According to HSE, V_O defect in the interface region of a-HfO₂ on a-Al₂O₃ (distance to interface 2 = 5.1 Å, in a-Al₂O₃, Al coordination number 3) (remark: one site in one model; not converged with the cell's size; a lower structure may be missing; this method missed its lab check) has an ε(+2/0) − E_VBM, a-HfO₂ of 3.46 eV, an Ec − E(+2/0), amorphous HfO₂ of 2.10 eV, an ε(+2/0) − E_VBM, a-Al₂O₃ of 3.41 eV and an Ec − E(+2/0), amorphous Al₂O₃ of 2.03 eV.

According to ωB97M-V//ωB97X-D3(BJ), the gas-phase ion-pair process e⁻ + W(PF₃)₂ → W(PF₃)⁺ + PF₃⁻ + e⁻ (remark: not checked against measurements) has a thermochemical threshold Eth(0 K) of 8.72 eV.

At the ωB97M-V//r2SCAN+rVV10 level, the reaction O-[C5H13O2Si]* + HfCl4 → O-HfCl3* + [C5H13O2Si]Cl at a full inhibitor layer of trimethoxy(propyl)silane (bound by Si(nPr)(OMe)3 + H* → SiC5H13O2* + CH4O; 2.8 per nm²) on a-SiO₂ with a surface OH coverage of 4.1 per nm² (in-plane cell area 1.45 nm²) (remark: not checked against measurements; one patch of a glass that a learned potential made; the slab has a lower form) shows an apparent barrier (transition state vs. separated reactants) of 1.48 eV, a ΔE‡ (from the adsorbed state) of 2.54 eV and a reaction energy from the separated reactants to the separated products of -0.11 eV.

At the transition-state theory on r2SCAN+rVV10 level, the reaction [CH3S]* + HfCp(NMe2)3 → NMe2* + [CH3S]Hf(C5H5)(NMe2)2 (HfCp(NMe2)3 = (cyclopentadienyl)tris(dimethylamido)hafnium) at a full inhibitor layer of methanethiol (bound by MeSH + OH* → CH3S* + H2O; 3.3 per nm²) on a-HfO₂ with a surface OH coverage of 6.7 per nm² (1.19 nm² surface unit cell, gas-phase pressure of 10 Pa) (remark: not checked against measurements; from a constrained structure, not a true saddle; one patch of a glass that a learned potential made; the true top may be higher; with estimated vibrations) shows an Arrhenius activation energy of the reaction from the adsorbed state at 250 °C of 0.58 eV, a log10 of the forward prefactor in s⁻¹ at 250 °C, with the adsorbed state as the initial state of 8.1, a log10(k/s⁻¹) from the adsorbed state at 250 °C of 2.5, a log10(k_rev/s⁻¹) at 250 °C of 8.0 and a log10 of the fraction of impinging molecules that react at 250 °C of -7.8.